Computed values

| formula | case | functional | remark | log10 of the desorption rate constant in s⁻¹ at 200 °C | log10 of the desorption rate constant in s⁻¹ at 300 °C | log10 of the desorption rate constant in s⁻¹ at 400 °C |
|---|---|---|---|---|---|---|
| surface-bound AlH₂(CH₂CHCH₂) on aluminum-terminated Ni₂Al₃(10-11) | - | detailed balance with unit sticking on optB88-vdW//rev-vdW-DF2 | the same calculation in rev-vdW-DF2 missed its lab check on binding energies | -8.5 | -3.7 | -0.3 |
| AlH2Cp adsorbed on Al/Cu-terminated η2-CuAl(001) (axes b < c < a) | - | detailed balance with unit sticking on r2SCAN+rVV10//rev-vdW-DF2 | the same calculation in rev-vdW-DF2 missed its lab check on binding energies | -7.0 | -2.8 | 0.2 |
| Al(Me-amd)I2 adsorbed on Al-terminated NiAl(100) | Me-amd: N,N'-dimethylacetamidinate | detailed balance with unit sticking on r2SCAN+rVV10//rev-vdW-DF2 | the same calculation in rev-vdW-DF2 missed its lab check on binding energies; a bond is so stretched that an adsorbate may be little more than its pieces | -19.1 | -12.0 | -7.1 |
| surface-bound SiH₂Br₂ on silicon-terminated Mo₅Si₃(110) | - | detailed balance with unit sticking on r2SCAN+rVV10//rev-vdW-DF2 | the same calculation in rev-vdW-DF2 missed its lab check on binding energies | 0.1 | 3.0 | 5.0 |
| HiPr-amd adsorbed on Al/Cu-terminated θ-CuAl2(101) | HiPr-amd: N,N'-diisopropylacetamidine | detailed balance with unit sticking on r2SCAN+rVV10//rev-vdW-DF2 | the same calculation in rev-vdW-DF2 missed its lab check on binding energies | 1.6 | 4.6 | 6.6 |
| dmbd adsorbed on Al/Ru-terminated RuAl(110) | dmbd: 2,3-dimethylbutadiene | detailed balance with unit sticking on r2SCAN+rVV10//rev-vdW-DF2 | the same calculation in rev-vdW-DF2 missed its lab check on binding energies; the slab's lower magnetic state isn't used | -7.2 | -2.8 | 0.3 |
| Al(MeCp) adsorbed on Al-terminated D023-ZrAl3(110) | - | detailed balance with unit sticking on rev-vdW-DF2 | this method missed its lab check on binding energies | -2.3 | 1.0 | 3.4 |